{"compound": "ZnTa2N4", "space_group": "Fd-3m", "system": "neutral vacant zinc site (Va_Zn), relative to the pure elements, supercell of 28 atoms", "method": "DFT (r2SCAN)", "energy of formation [eV]": 5.10}